{"compound": "ordered CdS0.2Se0.8", "space_group": "R3m", "method": "HSE", "lowest q = 0 optical phonon frequency ν_opt (minus sign if imaginary) [cm⁻¹]": 26.05}